DFT results

We ran DFT-PBEsol on MnFe2CoNi2(110) surface [P4mm, No. 99] (slab thickness = 6.9 Å) and found that its mean distance to the closest neighbouring atom is 2.421 Å, its slab thickness between the outermost nuclei is 5.985 Å and its smallest interatomic separation is 2.376 Å.
We ran TM on PdAuAl4(101) surface [P4/mmm, No. 123] (slab thickness = 6.9 Å) and found that its WF is 4.32 eV.
We ran r2SCAN+rVV10 on a (110) film of InP (about 10 Å thick, with Sb for the outermost P) and found that its IP is 4.48 eV.
We ran DFT-r2SCAN on TiNb3C2P2(11-20) surface [P3m1, No. 156] (slab thickness = 8.1 Å) and found that its mean distance to the closest neighbouring atom is 2.217 Å, its slab thickness between the outermost nuclei is 7.063 Å and its smallest interatomic separation is 2.075 Å.
We ran DFT-PBEsol on TiNb(110) surface [I4/mmm, No. 139] (slab thickness = 4.9 Å) and found that its WF is 3.57 eV.
When NaAgInGaTe4 [I-4, No. 82] is calculated with DFT-PBEsol, the G_VRH is 9.06 GPa, the E_VRH is 25.06 GPa, the highest Γ-point phonon frequency of the simulation cell is 214.8 cm^-1, the E_mix (ref. NaAgIn2Te4 and NaAgGa2Te4, both I-42m) is -1.823 meV/atom, the Poisson's ratio ν_H in the Hill approximation is 0.383 and the isotropic aggregate V_P is 3.036 km s⁻¹.
We ran r2SCAN+rVV10 on the V_Sn⁰ defect (site 3 of 3) in Sn4Ge4SSe7 [Pm, No. 6] (32-atom simulation cell, with respect to the elemental phases) and found that its E_f is 1.82 eV.
When the (010) surface of Ta3W2Mo [Cmmm] (20.3 Å film) is calculated with r2SCAN+SOC, the D(E) averaged from about 0.2 eV below to about 0.2 eV above E_F is 0.774 states/eV per atom.
When the Ag_Rh defect in HfZrMoRh [P4mm, No. 99] (site fraction 1/8) is calculated with DFT-r2SCAN, the lattice constant a is 3.305 Å, the c is 6.588 Å, the average distance from the impurity site to the 8 nearest atoms is 2.910 Å and the change in cell volume per atom is 0.828 %.
We ran DFT-PBEsol on TaNb4CN4 [I4mm, No. 107] (remark: without LO-TO splitting) and found that its highest optical phonon frequency at Γ is 698 cm^-1.
We ran DFT-PBEsol on the Se_As defect (next to 1 Al and 3 Ga) in InGaAlAs3 [P3m1, No. 156] (site fraction 1/12) and found that its substitution energy E_sub is 0.12 eV.
When the O_i⁰ defect in ZrTi3Au4 [P4mm, No. 99] (32-atom simulation cell, with respect to the elemental phases) is calculated with BEEF-vdW (remark: doubtful: it includes the strain energy of another functional's geometry), the E_f is -4.17 eV.
When Sr2MgNiIn6 [P-3m1, No. 164] is calculated with DFT-PBEsol, the D(E) averaged from about 0.2 eV below to about 0.2 eV above E_F is 0.541 states/eV per atom, the G_VRH is 21.94 GPa, the E_VRH is 56.74 GPa, the elastic constant C11 is 85.98 GPa, the elastic constant C12 is 33.97 GPa and the elastic constant C13 is 28.14 GPa.
When the Y_i⁰ defect in Ba3YNb2O9 [P-3m1, No. 164] (30-atom host supercell) is calculated with DFT-HSE06 (remark: doubtful: the run may have ended in a false, metastable or unconverged electronic or spin state), the D(E) averaged from about 0.4 eV below to about 0.4 eV above E_F is 0.208 states/eV per atom.
We ran DFT-PBEsol on the O_i⁰ defect in Hf5Si4 [P-31m, No. 162] (54-atom host supercell) and found that its D(E) averaged from about 0.4 eV below to about 0.4 eV above E_F is 0.441 states/eV per atom.
When a (100) film of Sc2Au2Zn3 (about 9 Å thick (on the ordered crystal's own axes)) is calculated with vdW-DF-C09, the WF is 3.35 eV.